Simulation summary

C49 TiSi2 [Cmcm], (001) surface, 8.8 Å film | PET-OMat-S (machine-learned potential) | specific surface energy 1.6 J m-2
Li3Mg3Hg2 [P-6m2] | rSCAN (remark: doubtful) | average DOS within approximately ±0.4 eV of the Fermi level 0.318 states/eV per atom
lead oxalate [P-1], two-dimensional structure, 1 monolayer | DFT-LDA | computed band gap Eg 2.9 eV
Pd2Si [P-62m], Ga substituting for Si (site 2 of 2), 16.7% Ga | GGA-PBEsol | average DOS within approximately ±0.4 eV of the Fermi level 0.292 states/eV per atom